DFT results

Calculations on tetragonal YTaO4 (yttrium tantalate) (I-4m2, tetragonal) with HSE06 yield a theoretical band gap of 4.09 eV. In experiments on YTaO4 (phase not stated), the optical gap is 5.0 eV (luminescence excitation spectrum).
With DD-RSH-CAM, we obtain for orthorhombic TiCaN2 (Pmmn, orthorhombic) a theoretical band gap of 2.03 eV.
With HSE06, we obtain for cubic AgSc5S8 (F-43m, cubic) a theoretical band gap of 2.41 eV.
Calculations on orthorhombic AlZn2Cu (Pmm2, orthorhombic) with r²SCAN yield a theoretical band gap of 0.00 eV.
With LDA, we obtain for tetragonal ordered Ba0.75Ca0.25 (P4/mmm, tetragonal) (in the Ba3Sr lattice) a theoretical band gap of 0.00 eV.
Calculations on tetragonal ordered W0.375Mo0.625 (P4mm, tetragonal) (in the Ta3Mo5 lattice) with HSE06 yield a theoretical band gap of 0.00 eV.
With MGGAC, we obtain for Re5S6Se4 (Cm) a theoretical band gap of 0.00 eV.
Calculations on rhombohedral AlCdPS (R3m, rhombohedral) with r2SCAN+rVV10 yield a theoretical band gap of 2.30 eV.